DFT results

With GGA-PBEsol, we obtain for CoAuCuSn3 (P-3m1) an elastic constant C33 of 181.0 GPa, an elastic constant C44 of 62.54 GPa, a Poisson's ratio (Hill average) of 0.327, a longitudinal speed of sound in a polycrystal of 4.080 km/s, a transverse speed of sound in a polycrystal of 2.069 km/s and an elastic Debye temperature of 259.8 K.